Simulation summary

Hf6NiSn2 intermetallic (No. 189) by r2SCAN => mean Hf Bader volume 18.1 Å3, mean Ni Bader volume 20.5 Å3, mean Sn Bader volume 28.4 Å3